DFT results

With r2SCAN+SOC, we obtain for a (001)-oriented surface of Rh₅Pt₂ (space group I4/mmm) (13.4 Å thick layer) an electronic DOS in a window of about ±0.2 eV centered on the Fermi energy of 1.298 states/eV per atom.
Calculations on the (110) surface of Y5Te (space group P4/mmm) (13.4 Å film) with rev-vdW-DF2 yield an electronic DOS in a window of about ±0.2 eV centered on the Fermi energy of 1.519 states/eV per atom.
With r2SCAN meta-GGA, we obtain for the (010) surface of AuAg3 (space group C2/m) (5.7 Å film) an electronic DOS in a window of about ±0.2 eV centered on the Fermi energy of 0.316 states/eV per atom.
Calculations on a (001)-oriented surface of Au₅Ag₂In₃ (space group C2/c) (7.7 Å thick layer) with DFT (PBEsol) yield an electronic DOS in a window of about ±0.2 eV centered on the Fermi energy of 0.381 states/eV per atom.
Calculations on Ni₃AgAl₄ (space group R3m) with DFT (PBEsol) yield an electronic DOS in a window of about ±0.2 eV centered on the Fermi energy of 0.859 states/eV per atom, a spin polarization P close to the Fermi level of -48.63 % and a maximum local spin moment of 0.624 Bohr magnetons.
Calculations on a (100)-oriented surface of Fe₄Co₃Pd (space group I4/mmm) (9.6 Å thick layer) with HISS yield an electronic DOS in a window of about ±0.2 eV centered on the Fermi energy of 0.205 states/eV per atom, a spin polarization P close to the Fermi level of 28.21 % and a maximum local spin moment of 3.430 Bohr magnetons.
With vdW-DF-C09, we obtain for Nb2B3 (space group Cmcm) an electronic DOS in a window of about ±0.2 eV centered on the Fermi energy of 0.283 states/eV per atom.
Calculations on the (010) surface of Ru4Ni (space group Immm) (5.5 Å film) with DFT (PBEsol) yield an electronic DOS in a window of about ±0.2 eV centered on the Fermi energy of 1.647 states/eV per atom.
With MS1, we obtain for a slab cut parallel to the (001) plane of PtCu₂ (approximately 11 Å thick, with Fe on the outermost Cu sites) an electronic DOS in a window of about ±0.2 eV centered on the Fermi energy of 0.573 states/eV per atom, a spin polarization P close to the Fermi level of -31.89 % and a maximum local spin moment of 3.427 Bohr magnetons.
With HISS, we obtain for YMn4Si2 (space group Cmmm) an electronic DOS in a window of about ±0.2 eV centered on the Fermi energy of 0.378 states/eV per atom.
With HSE06 hybrid DFT, we obtain for full-Heusler HfNi2Sn (space group Fm-3m) an electronic DOS in a window of about ±0.2 eV centered on the Fermi energy of 0.313 states/eV per atom and a mean magnitude of the group velocity on the Fermi surface of 5.746 10⁵ m/s.
Calculations on a (100)-oriented surface of LaRhNiSnAs (space group P4/nmm) (8.6 Å thick layer) with DFT-LDA yield an electronic DOS in a window of about ±0.2 eV centered on the Fermi energy of 0.770 states/eV per atom.